Calculated properties

Calculations on magnesium iron indium oxide (MgFeInO4) in Imma with r2SCAN+U yield a hole mass (along b) of 0.75 m_e, a hole mass (along a) of 3.3 m_e and a hole mass (along c) of 36 m_e. Calculations on C13H11ClN2O2 in P-1 with r2SCAN+rVV10 yield a hole mass (at 5° from a) of 0.95 m_e, a hole mass (at 29° from [01−1]) of 4.0 m_e and a hole mass (at 10° from [1−1−1]) of 36 m_e. Calculations on BiCd2SbO6 in R3 with DFT (r2SCAN) yield a hole mass (in the ab plane) of 2.5 m_e and a hole mass (along c) of 1.6 m_e. With r2SCAN+rVV10, we obtain for C11H12N4O in P-1 a hole mass (along a) of 1.8 m_e. With r2SCAN+rVV10, we obtain for CsRbSr2Bi2 intermetallic in P4mm a hole mass (in the ab plane) of 1.8 m_e and a hole mass (along c) of 0.82 m_e. Calculations on lutetium ruthenium oxide (Lu5Ru2O12) in C2/m with DFT (r2SCAN) yield a hole mass (along b) of 8.8 m_e and a hole mass (along a) of 9.5 m_e. Calculations on rubidium lanthanum bromide (RbLa2Br7) in Cmmm with r2SCAN+rVV10 yield a hole mass (along a) of 0.39 m_e and a hole mass (along b) of 2.4 m_e. Calculations on KVO(PO4) in P2_12_12_1 with r2SCAN+U yield a hole mass (along b) of 17 m_e and a hole mass (along c) of 44 m_e.